Compound & Space group & System & observed & Method & Remark & Result \\
\hline
clinopyroxene ZnSiO3 & C2/c & - & - & the RPA on two polymorphs & - & RPA correction to ΔE relative to the starting polymorph 0.0 meV atom⁻¹; ΔE_RPA relative to the initial structure 0.0 meV atom⁻¹ \\
Cs4CNBr3 & R3m, No. 160 & - & - & r2SCAN & - & atomic volume 35.8 Å³/atom \\
Fe8ScLuB2 & P6/mmm, No. 191 & - & - & r2SCAN & - & net spin moment 1.39 μ_B/atom \\
Ta3YN6 & I4/mmm, No. 139 & - & - & r2SCAN & - & atomic volume 12.8 Å³/atom \\
Ti3LiNa2H3F18 & P1, No. 1 & - & - & r2SCAN & - & net spin moment 0.00 μ_B/atom \\
SnScCuS3 & Cmc21, No. 36 & - & - & DD-r2SCANH with spin-orbit coupling & - & difference between the lowest direct and fundamental band gaps (E_dir − Eg) in DD-r2SCANH 0.20 eV \\
ZrCuLaN2 & P21/m, No. 11 & - & - & the learned potential PET-MAD, at its own relaxed structure and not DFT's & - & volume V after geometry optimisation with a machine-learned force field 14.24 Å³/atom \\
ZnCo & P4/mmm, No. 123 & - & - & r2SCAN & - & r2SCAN saturation magnetization μ_0M_s 0.00 T \\
Al2NiGeO6 & R3, No. 146 & (10-14) facet & - & r2SCAN & may be polar & specific surface energy 1.90 J/m2 \\
Hf2ScN & P2/m, No. 10 & - & - & r2SCAN & - & ρ 10.09 g cm⁻³; energy above the convex hull of competing phases 36 meV atom⁻¹; cohesive energy 6.45 eV/atom; N(EF) 0.54 per eV per atom \\
AgClF & P41 & - & - & r2SCAN & - & net spin moment 0.00 μ_B/atom \\
AgPd3Se & Pa-3, No. 205 & - & - & r2SCAN & - & ρ 10.22 g cm⁻³; energy above the convex hull of competing phases 4 meV atom⁻¹; cohesive energy 3.73 eV/atom; N(EF) 0.28 per eV per atom \\
TiMg3O5 & Pbam, No. 55 & - & - & r2SCAN & - & E_form -3.04 eV/atom \\
CoLuC & P42/mmc, No. 131 & double counting: fixed, bands: pbesol, kelvin: 600 & - & PBEsol+DMFT at 600 K with a fixed double counting, paramagnetic & - & PM-state E_gap (DMFT) 0.0 eV; DFT+DMFT mass enhancement factor 1.94; γ per formula unit (DMFT) 11.4 mJ/(mol K²); largest PM-state long-lived site magnetic moment along one axis calculated with DMFT 0.54 μB; largest single-axis instantaneous local moment from dynamical mean-field theory 1.52 μB \\
Mn3NiMg4O8 & C222, No. 21 & - & - & r2SCAN+U & - & atomic volume 9.9 Å³/atom \\
SnFeNb & F-43m, No. 216 & double counting: fixed, bands: pbesol, kelvin: 600 & - & PBEsol+DMFT at 600 K with a fixed double counting, paramagnetic & - & PM-state E_gap (DMFT) 0.0 eV; DFT+DMFT mass enhancement factor 2.27; γ per formula unit (DMFT) 28.0 mJ/(mol K²); largest PM-state long-lived site magnetic moment along one axis calculated with DMFT 0.98 μB; largest single-axis instantaneous local moment from dynamical mean-field theory 1.91 μB \\
D019 Mn3Ga & P63/mmc & - & ordered moment = 2.4 μB (D0_19, for Mn); Mn3Ga (D0_19, P63/mmc): saturation magnetisation = 0.0591 T (300 K, sputtered film on Ru (0001)) & r2SCAN & - & max. atomic moment 3.76 μB; μ_0M_s 0.77 T; unsigned degree of spin polarisation at EF 5 %; E(lowest non-FM order) − E(FM) -94 meV per magnetic atom \\
Mn4Co4Ni & P-3m1 & (01-13) surface & - & r2SCAN & - & specific surface energy 1.89 J/m2 \\
Ta4Sc2LaCaO12 & Pmmm, No. 47 & - & - & r2SCANh & - & calculated bandgap 0.94 eV \\
AlRuSc2 & Fm-3m, No. 225 & - & - & r2SCAN & - & rigidity modulus 45.6 GPa; Young modulus 121 GPa \\
GaNi3Mn2 & P-3m1, No. 164 & - & - & r2SCAN & - & E_form -0.19 eV/atom \\
Fe3SrCsO6 & Pca21, No. 29 & - & - & r2SCAN+U & - & net magnetic moment per magnetic atom with unconstrained spin directions 0.00 μB \\
CrP2N5 & C2/c, No. 15 & - & - & r2SCAN+rVV10 & - & E_form -0.23 eV/atom \\
V2ZrO5 & P21/c, No. 14 & - & - & HSE06 & - & max. atomic moment 1.48 μB; μ_0M_s 0.00 T; E(lowest non-FM order) − E(FM) -18 meV per magnetic atom \\